Simulation summary

a-InGaZnO4 obtained at a quenching rate of 270 K ps⁻¹, O atom (bonded to 1 Ga and 3 Zn at 1.90 to 2.16 Å), defect-free, quenched sample 1
functional: r2SCAN with semicore states
remark: such values missed their lab check; a learned potential made the glass
nuclear quadrupole coupling constant C_Q of ¹⁷O: -4.43 MHz